First-principles data

DFT (PBEsol) predicts that tetragonal ZrBaN2 (space group P4/nmm) (uniaxial ε_[001] = +3%, ε_⊥ = 0) has a m_e* of 0.27 m_e.